Calculated properties

DFT (PBEsol) run on tetragonal ordered Mo0.5W0.5O3 in P4/mmm, No. 123 (remark: doubtful: the gap is so narrow that the bands may be inverted) finished: hole mass (harmonic mean over directions) = 1.869 m_e
r²SCAN+D3(BJ)-ATM run on orthorhombic LiGePO5 in Pnma, No. 62 (remark: doubtful) finished: hole mass (harmonic mean over directions) = 2.517 m_e
DFT (PBE) run on SrPbTiSnO6 in R3m, -1.5% uniaxial strain along [0001] (remark: doubtful) finished: hole mass (harmonic mean over directions) = 1.376 m_e
r2SCAN meta-GGA run on trigonal GeSi5C6 in P3m1, No. 156 finished: hole mass (harmonic mean over directions) = 0.587 m_e
DFT (PBE) run on trigonal SnGeSi2O8 in P3m1, No. 156 finished: hole mass (harmonic mean over directions) = 1.998 m_e
r2SCAN meta-GGA run on tetragonal WSeO6 in P4mm, No. 99 (remark: doubtful) finished: hole mass (harmonic mean over directions) = 1.459 m_e
DFT-LDA run on LiNbO2 in P63/mmc, +3% biaxial strain in the (0001) plane finished: hole mass (harmonic mean over directions) = 0.560 m_e, energy relative to the unstrained cell = 28.09 meV/atom, mean in-plane stress, positive in tension = 15.52 GPa
r2SCAN meta-GGA run on CdMg4S5 in R3m finished: hole mass (harmonic mean over directions) = 0.665 m_e
DFT-LDA run on Pb4ZnSe5 in I4/mmm (remark: doubtful: the gap is so narrow that the bands may be inverted) finished: hole mass (harmonic mean over directions) = 0.294 m_e
optB88-vdW run on rhombohedral ordered Si0.5Ge0.5 in R-3m, No. 166, ε_biax = +0.75% in the (0001) plane (remark: doubtful: the gap is so narrow that the bands may be inverted) finished: hole mass (harmonic mean over directions) = 0.066 m_e
GLLB-SC run on spinel CdY2S4, ε_biax = -3% in the (001) plane finished: hole mass (harmonic mean over directions) = 0.654 m_e
DFT (PBEsol) run on trigonal Pb4S2SeTe in P3m1, No. 156 finished: hole mass (harmonic mean over directions) = 0.419 m_e